First-principles data

1. trigonal Rh2RuZr3 (10-10) in P-3m1, slab thickness = 15.9 Å: HSE06 (remark: doubtful: it includes the strain energy of another functional's geometry) surface energy 1.7 J/m2
2. orthorhombic CuNi2Ti (1 0 0) in Pmmn, slab thickness = 6.3 Å: PBEsol surface energy 2.1 J/m2
3. rhombohedral O3ScV (0001) in R-3, slab thickness = 9.3 Å: HSE06 (remark: doubtful: it includes the strain energy of another functional's geometry) surface energy 1.5 J/m2
4. TbRh2Ge2 in I4/mmm, (100) surface, 8.2 Å film: MACE-MPA-0 (machine-learned potential) surface energy 1.4 J/m2
5. rhombohedral Ni7Ti6 (10-11) in R-3m, slab thickness = 8.1 Å: r2SCAN+rVV10 surface energy 2.8 J/m2
6. tetragonal BaBi2In4 (1 0 0) in P42/mnm, slab thickness = 9.1 Å: HSE06 (remark: doubtful: it includes the strain energy of another functional's geometry) surface energy 0.3 J/m2
7. hexagonal lead selenide (11-20) in P63/mmc, slab thickness = 6.3 Å: sX-LDA (remark: doubtful: it includes the strain energy of another functional's geometry) surface energy 0.6 J/m2
8. BaAs3 in P21/c, (010) surface, 15.7 Å film: rev-vdW-DF2 (remark: doubtful: it includes the strain energy of another functional's geometry) surface energy 0.6 J/m2
9. trigonal AgSe2Y (11-20) in P-3m1, slab thickness = 12.1 Å: MS-PBEl (remark: doubtful: it includes the strain energy of another functional's geometry) surface energy 0.5 J/m2
10. monoclinic AlO3V (0 0 1) in P21/m, slab thickness = 14.0 Å: PET-OMat-S+D3(BJ) (machine-learned potential) (remark: not the ground state) surface energy 0.8 J/m2
11. monoclinic F3Ir2O2 (0 0 1) in C2/c, slab thickness = 8.1 Å: HSE06 (remark: doubtful: it includes the strain energy of another functional's geometry) surface energy 1.6 J/m2
12. rhombohedral CaNiSrZn (11-20) in R3m, slab thickness = 8.3 Å: HISS (remark: doubtful: it includes the strain energy of another functional's geometry) surface energy 0.6 J/m2
13. tetragonal Sc2TiZn3 (1 1 0) in P4/mmm, slab thickness = 9.1 Å: GAM (remark: doubtful: it includes the strain energy of another functional's geometry) surface energy 1.7 J/m2
14. monoclinic Co2La6N (1 1 0) in C2/m, slab thickness = 7.5 Å: r2SCAN+rVV10+SOC (remark: doubtful: it includes the strain energy of another functional's geometry) surface energy 0.7 J/m2
15. tetragonal Ga4LaTi2 (1 0 0) in I4/mmm, slab thickness = 6.8 Å: r2SCAN+SOC (remark: doubtful: it includes the strain energy of another functional's geometry) surface energy 1.4 J/m2
16. tetragonal As4BeGe2Zn (1 0 0) in I-4, slab thickness = 8.3 Å: PBEsol surface energy 1.0 J/m2
17. ThCr2Si2-type As2BaRu2 (1 0 1), slab thickness = 3.9 Å: PBEsol surface energy 1.4 J/m2
18. tetragonal CdHgS2 (1 0 0) in P-4m2, slab thickness = 14.5 Å: PET-OMat-S (machine-learned potential) surface energy 0.3 J/m2
19. hexagonal CrIr (11-20) in P-6m2, slab thickness = 12.0 Å: r²SCAN (remark: doubtful: the cells may be in different spin or electronic states, so their differences needn't come from the stated change) surface energy 3.2 J/m2
20. tetragonal Al3CoPd2 (1 0 1) in P4/mmm, slab thickness = 11.1 Å: HSE06 (remark: doubtful: it includes the strain energy of another functional's geometry) surface energy 1.9 J/m2
21. rhombohedral Co6Nb4Ta3 (10-11) in R-3m, slab thickness = 12.6 Å: PBEsol surface energy 3.2 J/m2
22. tetragonal AgAuIn (1 1 0) in I4mm, slab thickness = 10.1 Å: MACE-MPA-0 (machine-learned potential) surface energy 0.4 J/m2
23. hexagonal CaGaPt (11-20) in P-6m2, slab thickness = 8.6 Å: HISS (remark: doubtful: it includes the strain energy of another functional's geometry) surface energy 1.0 J/m2
24. monoclinic HfNbNiSi2 (0 1 0) in C2/m, slab thickness = 3.8 Å: r2SCAN+rVV10 surface energy 2.7 J/m2
25. monoclinic AlCuSeTe (0 1 0) in Cc, slab thickness = 16.3 Å: PBEsol surface energy 0.4 J/m2
26. rhombohedral neodymium oxyfluoride (0001), slab thickness = 19.5 Å: PBEsol (remark: doubtful: the run may have ended in a false, metastable or unconverged electronic or spin state) surface energy 0.9 J/m2
27. W5Ag2 in C2/m, (110) surface, 8.7 Å film: HSE06 (remark: doubtful: it includes the strain energy of another functional's geometry) surface energy 2.9 J/m2
28. rhombohedral CrCsTe2 (11-20) in R-3m, slab thickness = 4.1 Å: HSE06 (remark: doubtful: it includes the strain energy of another functional's geometry) surface energy 0.2 J/m2
29. HfZr5In6 in Immm, (001) surface, 6.6 Å film: MACE-MPA-0 (machine-learned potential) surface energy 1.2 J/m2
30. YAgS2 in C2, (100) surface, 13.3 Å film: r²SCAN surface energy 0.6 J/m2
31. tetragonal Fe3Ta2Zr (1 0 1) in P4/mmm, slab thickness = 11.6 Å: r²SCAN surface energy 2.7 J/m2
32. orthorhombic F3InMn (1 0 0) in Ama2, slab thickness = 6.1 Å: r2SCAN+rVV10 (remark: not the ground state) surface energy 0.3 J/m2